First-principles data

Crystal & Method & Transition-state energy relative to the adsorbed reactant [eV] \\
\hline
reaction CH* → C* + H* on N-terminated ε-TaN(10-11) & RPBE//rev-vdW-DF2 & 1.98 \\
SiF2I* dissociation to SiFI* + F* over the Ru/Si-terminated CsCl-type RuSi(110) slab & RPBE//rev-vdW-DF2 & 1.25 \\